m-zirconium oxide, fluorine interstitial defect neighboring a fluorine atom occupying an oxygen lattice site, charge -1, spin 1/2, on the O site with 3 Zr at a mean 2.09 Å, about C1 symmetry, nucleus: O with 4 Zr at 2.17 to 2.30 Å, 2.19 Å from the atom with the most spin; r2SCAN on HSE06 geometries; oxygen-17 quadrupole coupling constant (QCC) -0.23 MHz; N↑ − N↓ in the atom's Voronoi cell 0.045 electrons
zircon-type ZrSiO4, hydrogen interstitial defect neighboring an aluminum atom occupying a silicon lattice site, charge -1, spin 1/2, about C1 symmetry, nucleus: O with 1 Si at 1.60 Å and 2 Zr at 2.19 to 2.20 Å, 2.19 Å from the atom with the most spin; DFT-HSE06 (remark: this charge is never the stable one; the sign means little, as η is near 1); oxygen-17 quadrupole coupling constant (QCC) -2.71 MHz; quadrupole asymmetry parameter 0.94
HfSiO4 in I41/amd, Sb on Hf's site, charge 0, spin 1/2, about D2d symmetry, nucleus: O with 1 Si at 1.62 Å and 2 Hf at 2.11 to 2.27 Å, 4.54 Å from the atom with the most spin, mean of 4 alike; PBEsol on HSE06 geometries (remark: this charge is never the stable one; the sign means little, as η is near 1); oxygen-17 quadrupole coupling constant (QCC) -2.60 MHz
alpha-aluminium oxide in R-3c, no. 167, iridium atom occupying an aluminum lattice site, charge -2, spin 1, about C3 symmetry, nucleus: O with 4 Al at 1.84 to 2.00 Å, 4.87 Å from the atom with the most spin, mean of 3 alike; r2SCAN on HSE06 geometries (remark: this charge is never the stable one); oxygen-17 quadrupole coupling constant (QCC) 2.99 MHz; N↑ − N↓ in the atom's Voronoi cell 0.004 electrons